{"formula": "RhTe2", "sg": "P-3m1", "case": "on the lattice of CoTe2", "xc": "LDA+SOC", "density of states within about 0.2 eV of the Fermi level [states/eV per atom]": 0.489, "mean Fermi velocity [10⁵ m/s]": 6.457}